Computed values

An O atom (bonded to 1 In and 2 Ga at 1.84 to 2.12 Å) in a-InGaZnO4 (pristine, quenched model 3) was studied in HSE06 on r2SCAN geometries (remark: such values missed their lab check; a learned potential made the glass), where its C_Q(¹⁷O) equals 5.69 MHz.